Simulation summary

1. DyCuOSe (P4/nmm, No. 129): a search for surface states (r2SCAN) (remark: may differ on a face or cut of like energy; 4f levels left out) calculated semilocal surface band gap 1.28 eV
2. Tm3Cu4Ge4 (Immm, No. 71): r2SCAN density 9.40 g/cm³, energy above competing phases -36 meV/atom, states at Fermi level 0.19 per eV per atom
3. Cd2SnSiAs4 (I-4, No. 82), point defect Rh_Sn: r2SCAN+rVV10, against HSE06's band edges defect's donor level, below the conduction-band bottom 0.40 eV, defect's acceptor level, above the valence-band top 0.82 eV, defect's deepest level, from the nearer band edge 0.40 eV
4. Ba2ZnN2 (I4/mmm, No. 139): r2SCAN+rVV10 bulk modulus 61 GPa
5. BaCdO2 (Pnma, No. 62), point defect V_O^{0}, μ_O at the O-rich limit: r2SCAN defect formation energy 3.6 eV
6. ErTaO4 (C2/c, No. 15): r2SCAN electronic permittivity by r2SCAN 4.33
7. Mn4N3 (I4/mmm, No. 139): r2SCAN energy of formation -0.6 eV per atom
8. ZrTiPd (Amm2): r2SCAN (remark: the magnetic order is undecided) largest atomic moment 0.37 μB, magnetisation 0.06 T, size of the spin polarisation at Fermi level 2 %, lead of parallel spins over the best other order 1 meV per magnetic atom
9. Ti5Sn2N3 (R-3m, No. 166), dilute limit of S doping: r2SCAN heat of solution of S on N's site -1.31 eV, heat of solution of S on N's site at saturation 1.41 eV, change of volume by one atom of S on N's site 11.7 Å³
10. cubic CrN, point defect F_i: r2SCAN volume that one added F atom takes up 14.1 Å³, change of the cell's net moment with one F atom added 1 μB
11. Er3As2Te (P-3m1), (10-13) surface: r2SCAN+rVV10 surface energy 1.0 J/m²
12. Na2Pb2S3 (R-3m, No. 166), (01-12) surface plane: r2SCAN+rVV10 surface energy 0.4 J/m²
13. SmNbSi (P4/nmm, No. 129), (001) surface plane, slab: large: the study of adsorption in HSE06+D4 (starting from r2SCAN's structures) adsorption energy of O by HSE06+D4 -1.589 eV
14. L12 TaRh3, (211) surface plane: r2SCAN surface energy 2.9 J/m²
15. BeZnSi2P4 (I-4), Nb on Si's site: the study of a defect in HSE06 (with r2SCAN's lattice and size correction) defect's acceptor level by HSE06, above the valence-band top 1.39 eV, defect's deepest level by HSE06, from the nearer band edge 0.63 eV, Nb's donor level below the conduction-band bottom, by HSE06 1.33 eV
16. zircon-type LuVO4 (I41/amd), (100) surface: band alignment in G0W0 (on r2SCAN's bands) ionisation energy by G0W0 at the most stable face 9.14 eV, electron affinity by G0W0 at the most stable face 4.01 eV
17. Ti3WMo2B4 (Amm2, No. 38), (122) surface plane: the study of adsorption in HSE06+D4 (starting from r2SCAN's structures) adsorption energy of CO by HSE06+D4 -2.98 eV
18. half-Heusler ScPdBi: r2SCAN+rVV10 shear modulus 43 GPa, Young's modulus 112 GPa
19. ordered Mg0.75Cd0.25Se (Pmn2_1, No. 31), (230) surface plane: r2SCAN surface energy 0.5 J/m²
20. α-SrSiO3: HSE06 net moment 0.0 μB per atom
21. Sc2SiSe (I4_1/amd, No. 141): HSE06 energy of formation -1.3 eV per atom
22. RbPdCd3 (R-3m, No. 166): r2SCAN+rVV10 net moment 0.0 μB per atom
23. NiAs-type IrSb: r2SCAN energy of formation -0.2 eV per atom
24. Sc2CuGe (P21/m): r2SCAN volume 18 Å³ per atom
25. Zn2GeSe4 (I-42m, No. 121), (101) surface plane: r2SCAN surface energy 0.3 J/m²
26. SrCu2GeSe4 (P3121): r2SCAN net moment 0.0 μB per atom
27. CuHg2BSe4 (I-4, No. 82): HSEsol calculated band gap 0.8 eV
28. ScB4 (P4/mbm): LDA shear modulus 106 GPa, Young's modulus 268 GPa
29. Li2GeTeO6 (R3): HSE06 volume 10 Å³ per atom
30. BaPdSb2 (Cmcm): r2SCAN+rVV10 net moment 0.0 μB per atom
31. Fe5Ni3 (P4/mmm, No. 123): r2SCAN net moment 2.0 μB per atom [lab value: Fe0.625Ni0.375 (alloy): saturation moment per atom = 1.914 μB (2 K, mean moment, mainly fcc)]
32. kotulskite (PdTe) (P63/mmc), (10-10) surface: r2SCAN work function 4.9 eV